Task: estimate the HSE06 result for Mg1 Rb1 Sb1 [P4/nmm].
Answer: electron effective mass 0.28 m_e

Q: What does optB88-vdW give for Cd6 O1 S5 [R3]?
A: The electron effective mass is 0.09 m_e.

Task: estimate the TASK result for Be1 Hg1 S2 [I4̄2d].
Answer: electron effective mass 0.31 m_e

Task: estimate the HSE06+D3(BJ) result for an atomically thin sheet of At1 N1 Th1 [P4/nmm] (2 layers).
Answer: electron effective mass 0.46 m_e

Q: What does r2SCAN give for In2Ga7BN10 [P1]?
A: The electron effective mass is 0.16 m_e.

Q: What does PBEsol give for MgSnPAs [Cc]?
A: The electron effective mass is 0.09 m_e.

Task: estimate the mTASK result for a sheet of AsSeCl [P3m1] (2 layers).
Answer: electron effective mass 0.29 m_e

Q: What does TASK give for Be1 Cu1 Ga1 Se4 Zn1 [I4̄]?
A: The electron effective mass is 0.21 m_e.

Task: estimate the PBEsol result for Fr2NaAgS2 [C2/m].
Answer: electron effective mass 0.38 m_e

Task: estimate the r2SCAN result for Al1 Ga2 N1 P2 [I4̄m2].
Answer: electron effective mass 0.20 m_e

Task: estimate the PBEsol result for ordered Na₀.₂₅Li₀.₇₅CN [Pm].
Answer: electron effective mass 1.70 m_e

Task: estimate the GAM result for Cs1 K1 Mg1 S4 Sn1 [I222].
Answer: electron effective mass 0.40 m_e

Q: What does r2SCAN give for Br1 O4 Rb1 [Pnma]?
A: The electron effective mass is 0.79 m_e.

Task: estimate the TASK result for an atomically thin sheet of Se1 Te2 [P6₃mc] (2 layers).
Answer: electron effective mass 0.13 m_e

Q: What does TM give for an atomically thin sheet of FeOCl-type zirconium nitride chloride (2 layers)?
A: The electron effective mass is 0.34 m_e.

Q: What does r2SCAN give for CaZrSiGeO7 [P1]?
A: The electron effective mass is 0.58 m_e.

Task: estimate the r2SCAN result for an atomically thin sheet of Cr1 I1 Se1 [P2₁/m] (2 layers) (remark: doubtful).
Answer: electron effective mass 0.47 m_e

Task: estimate the r2SCAN result for Ga2AlAs3 [C2] (remark: doubtful).
Answer: electron effective mass 0.09 m_e

Q: What does r²SCAN+D3(BJ) give for an atomically thin sheet of Janus SnSSe [P3m1] (2 layers)?
A: The electron effective mass is 0.35 m_e.

Q: What does HSEsol give for gadolinium niobate (GdNbO₄) [C2/c] (remark: doubtful)?
A: The electron effective mass is 1.30 m_e.

Task: estimate the PBEsol+D3 result for Ag2 Cd1 S2 Se2 Si1 [Fmm2].
Answer: electron effective mass 0.12 m_e

Q: What does r2SCAN give for BaAu2SnSe3S [P1]?
A: The electron effective mass is 0.40 m_e.

Task: estimate the TM result for an atomically thin sheet of antimony selenide (Sb₂Se₃) [P2₁/c] (1 layer).
Answer: electron effective mass 0.34 m_e

Q: What does HSE06 give for Li2 Se2 Si1 Te1 [Cmc2₁]?
A: The electron effective mass is 0.54 m_e.

Q: What does rMGGAC give for Al2 Mg2 S2 Se3 [P3̄m1]?
A: The electron effective mass is 0.41 m_e.

Task: estimate the vdW-DF3-opt1 result for Ge1 S1 Se5 Sn2 [Cm] (remark: doubtful).
Answer: electron effective mass 0.30 m_e

Q: What does HSE06 give for Sn6B3O9BrCl2 [R3]?
A: The electron effective mass is 0.91 m_e.

Q: What does rSCAN give for an atomically thin sheet of tetragonal bismuth oxychloride [P4/nmm] (2 layers)?
A: The electron effective mass is 0.29 m_e.

Q: What does r2SCAN give for In4AlN5 [Cm]?
A: The electron effective mass is 0.07 m_e.

Task: estimate the r2SCAN result for Al3 Ba2 H3 Ra1 Si3 [R3].
Answer: electron effective mass 0.34 m_e

Q: What does LDA give for F7 In1 Lu1 Sc1 [Immm]?
A: The electron effective mass is 0.98 m_e.

Task: estimate the mTASK result for Fe1 Hf2 Pt1 Sb2 [I4̄2d] (remark: doubtful).
Answer: electron effective mass 2.33 m_e